Computed values

With hybrid DFT (HSE06), we obtain for Sn replacing Cd (SnCd) in stannite copper cadmium germanium selenide (1/4 substitution) a theoretical gap between filled and empty levels of 0.000 eV.
With r2SCAN+SOC, we obtain for the (010) face of monoclinic YZr₅N₆ (yttrium zirconium nitride) [C2/m] (9.7 Å thick) (remark: doubtful: it includes the strain energy of another functional's geometry) a surface energy of 3.0 J/m2.
Calculations on CoMgIn3 [Pm-3m] with rVV10 (remark: doubtful: the cell and its end members may not have kept one structure) yield an energy of mixing from CoIn4 and CoMg4 in the Pm-3m structure of 1.357 meV/atom.
With hybrid DFT (HSE06), we obtain for ZrTi2TaGe2 [P4mm] a density of states within about 0.4 eV of the Fermi level of 0.534 states/eV per atom.